Compound, Symmetry, Case, Theory, Remark, "Formation energy relative to that of Cl's most stable site (extreme Al-rich limit, where a native defect costs no energy) [eV]", "Formation energy relative to that of Cl's most stable site (extreme Re-rich limit, where a native defect costs no energy) [eV]", Formation energy relative to that of Cl's most stable site (chemical potentials midway between their two extremes) [eV]
Al6Re, Cmcm, "off-center substitutional Cl at the Al site, the 8e Al site", DFT (PBEsol), not checked against measurements; a lower pair with a displaced host atom isn't counted, 1.61, 0.48, 0.69